First-principles data

* TiSi3NbC5 in P3m1, no. 156, -0.5% uniaxial strain along [0001]: GAM density of states within about 0.2 eV of the Fermi level 0.304 states/eV per atom, energy relative to the unstrained cell 0.391 meV/atom, uniaxial stress, positive in tension -1.692 GPa